DD-r2SCANH with spin-orbit coupling run on Li₂HgTe₂ (No. 43) finished: calculated bandgap = 2.0 eV
DD-r2SCANH with spin-orbit coupling run on GaZr₂NbO₈ (No. 121) finished: calculated bandgap = 4.9 eV
r2SCAN run on Ag2HgSiTe4 (Pc) finished: calculated bandgap = 0.7 eV
r2SCAN run on PbBiSbTe (No. 160) (remark: without spin-orbit coupling) finished: calculated bandgap = 0.5 eV
DD-RSH-CAM with spin-orbit coupling run on BeGaAsTe (P3m1) finished: calculated bandgap = 1.6 eV
HSE06 run on K₃Na₂AlGe₂S₈ (No. 1) finished: calculated bandgap = 3.9 eV
HSE06 run on barium diselenide (No. 20) finished: calculated bandgap = 1.6 eV
r2SCAN run on BaMo₃S₃ (No. 176) finished: calculated bandgap = 0.0 eV